## Al_Ni substitution at the CSL Σ9 (221)[1-10] symmetric tilt boundary in NiAl (CsCl structure), one antisite atom per 0.74 nm²
RPBE results
remark: not checked against measurements
lowest segregation energy, referenced to a substitutional site in bulk NiAl (negative values favour segregation): -1.12 eV